DFT results

wurtzite InN [P63mc], -3.6% biaxial strain in the (11-20) plane, other dimensions held by GFN1-xTB (tight binding) -> wavenumber of the lowest-lying optical phonon at the Brillouin zone centre (negative if imaginary) 63.17 1/cm
GaSb [F-43m], on the lattice of InSb by PET-OMAD-S (machine-learned potential) -> longitudinal sound velocity vl (polycrystalline) 3.424 km/s, vt (polycrystal) 2.262 km/s, Debye characteristic temperature from elastic data 226.2 K; vs expt.: unstrained GaSb (zincblende, F-43m): Debye temperature 266 K (300 K)
tetragonal FePt2Ni5 [P4/mmm, no. 123] by PET-OMat-S (machine-learned potential) -> wavenumber of the lowest-lying optical phonon at the Brillouin zone centre (negative if imaginary) 98.56 1/cm
hexagonal Ni2Sn [P63/mmc, no. 194] by PET-OMat-S (machine-learned potential) (remark: without LO-TO splitting) -> highest phonon wavenumber at q = 0 (without LO–TO splitting) 252 1/cm
ordered Hf0.75Ti0.25Se2, two-dimensional crystal, in-plane uniaxial ε = +1%, ⊥ shortest lattice translation, other dimensions kept constant by rev-vdW-DF2 (remark: doubtful: the gap is so narrow that the bands may be inverted) -> me* 0.42 m_e
rhombohedral LiBS2 (lithium metathioborate) [R3m, no. 160], 2 GPa by PBE0@PBE -> calculated bandgap energy 2.62 eV
hexagonal HfN (hafnium nitride) [P63/mmc, no. 194], 5 GPa by DFT-PBEsol -> wavenumber of the lowest-lying optical phonon at the Brillouin zone centre (negative if imaginary) 136.8 1/cm
rhombohedral NbSTe [R3m, no. 160], at the lattice parameters of ReSTe by r2SCAN+D3(BJ) -> density of states N(E) averaged over approximately EF ± 0.2 eV 1.608 states/eV per atom, mean Fermi speed 1.458 10⁵ m/s
cubic Rb2SiF6 (rubidium hexafluorosilicate) [Fm-3m, no. 225], at the lattice parameters of K2SiF6 by MS2 -> calculated smallest valence-to-conduction band gap at the same k-point 8.555 eV
WAsBr, two-dimensional crystal by DFT (LDA) -> WF 4.67 eV
orthorhombic HfTi2SiO8 [Pmmm, no. 47], 7.5 GPa by DFT-PBE -> directionally averaged hole effective mass (harmonic mean) 2.170 m_e
trigonal Cu2ZnSiO4 [P-3m1, no. 164] by MACE-MPA-0 (machine-learned potential) -> V/N 10.9 A^3/atom